Computed values

## a-HfO<sub>2</sub> with OH at 6.7 per nm², then bromine-substituted (Br for OH, 0.8 per nm²), recoil ejection of Br from the surface, kick along the outward normal to the Br atom, which has 1 Br-Hf bond to the surface and is outermost, 1.19 nm² cell at 0 K, one trajectory after a recoil of 5.808 eV
r²SCAN molecular dynamics results
remark: a learned potential made the glass
spin moment inside the atomic spheres of the bromine at 14.8 fs: 0.00 μ_B
spin moment inside the atomic spheres of the bromine at 28.3 fs: 0.00 μ_B
spin moment inside the atomic spheres of the bromine at 44.8 fs: 0.00 μ_B
spin moment inside the atomic spheres of the bromine at 61.3 fs: 0.00 μ_B
spin moment inside the atomic spheres of the bromine at 79.3 fs: 0.00 μ_B